compound	symmetry	case	functional	remark	density of states at the Fermi level [states/(eV atom)]
cubic molybdenum (Mo)	Im-3m, no. 229	freestanding [110]-oriented nanowire, 1.04 nm in diameter,, 24 atoms/cell	PBEsol on rescaled r2SCAN geometries	-	0.843
cubic AlMo3	Pm-3n, no. 223	free-standing (100) slab, 0.68 nm thick,, 5 atomic layers thick, with two Al/Mo-terminated surfaces	DFT (r2SCAN)	magnetic here, unlike the bulk, perhaps spuriously; functionals differ widely on its moments	0.616
cubic ruthenium aluminide (RuAl)	Pm-3m, no. 221	randomly distributed Al_Ru substitutional defects, 24% of Ru sites, equivalent to 11.8 per 100 total lattice sites	LDA on PBEsol geometries	-	0.33
TiC	Fm-3m	randomly placed Cl atoms on C sites, 2.9 per 100 lattice sites, or 6% of the C sites	r2SCAN on PBEsol geometries	-	0.18